Simulation summary

Calculations on AlBAs2 (P-4m2) with DFT-PBE (remark: doubtful: the cell and its end members may not have kept one structure) yield an energy of mixing from AlAs and BAs in the F-43m structure of 215.4 meV/atom.